Calculated properties

formula & space group & system & functional & remark & result & lab value \\
\hline
FeWSn2 & P21 & +0.8% biaxial strain in the (010) plane & DFT (PBE) & - & volume 18.3 Å^3/atom & - \\
monoclinic Na2H8AsPO10 & Pm & - & DFT (r2SCAN) & - & a 5.374 Å; unit cell dimension b 6.986 Å; lattice constant c 5.750 Å; calculated density 2.463 g cm⁻³; average nearest-neighbor distance ⟨dNN⟩ 1.276 Å; conventional-cell β 92.82 ° & - \\
orthorhombic MgGe3O4 & Amm2 & - & rev-vdW-DF2 & - & enthalpy of formation -1.55 eV/atom & - \\
IrAl2 & Fm-3m & - & DFT (PBEsol) & without LO-TO splitting & highest optical phonon frequency at Γ 326 cm^-1 & - \\
SnSiO4 & F-43m & - & PBEsol0 & - & calculated minimum vertical band gap 5.433 eV & - \\
rhombohedral NaLiNb2O6 & R3 & - & mBJ & - & calculated band gap 3.89 eV & - \\
hexagonal MoN & P63/mmc & uniaxial strain ε = -0.8% along [11-20] & DFT (PBEsol) & - & lattice constant c 11.32 Å; calculated density 9.330 g cm⁻³; average nearest-neighbor distance ⟨dNN⟩ 2.143 Å; shortest Mo–X distance (X in the first shell) 2.128 Å; maximum distance from Mo to its first-shell neighbors 2.192 Å; average strain perpendicular to the loading direction 0.193 % & unstrained MoN (hexagonal): density 9.18 g/cm³ (theoretical (full) density) \\
trigonal VSnTe4 & P3m1 & AFM, alternating (10-10) planes & PBE+D3(BJ) & - & DOS near EF (about ±0.4 eV) 0.804 states/eV per atom; largest atomic spin magnetic moment 1.605 μ_B; energy difference E − EFM (reference initialized as FM) 59.47 meV per V atom & - \\